First-principles data

non-crystalline SiO2 with 4.1 surface OH groups per square nanometer, reaction Ru(acac)2(CO)2 → Ru(acac)2(CO)* + CO (Ru(acac)2(CO)2 = bis(acetylacetonato)dicarbonylruthenium) at a full inhibitor layer of acetic acid (bound by AcOH + OH* → C2H3O2* + H2O; 3.4 per nm²), 1.45 nm² supercell, gas pressure 10 Pa; transition-state theory on r²SCAN+rVV10 (remark: not checked against measurements; an unconfirmed saddle; crowded by its periodic images; one patch of a glass that a learned potential made; the slab has a lower form; with estimated vibrations); Arrhenius activation energy of the reaction from the adsorbed state at 250 °C 2.21 eV; log10 of the first-order pre-exponential factor for reaction of the adsorbed species in s⁻¹ at 250 °C 11.0; log10 of the rate constant from the adsorbed state in s⁻¹ at 250 °C -10.2